Simulation summary

Task: estimate the DFT-r2SCAN result for tetragonal Ba1 Ca1 Hg1 (space group #107).
Answer: atomic volume 38 Å3/atom

Task: estimate the DFT-r2SCAN result for orthorhombic La1 O6 Ta1 Ti1 (space group #33).
Answer: atomic volume 13 Å3/atom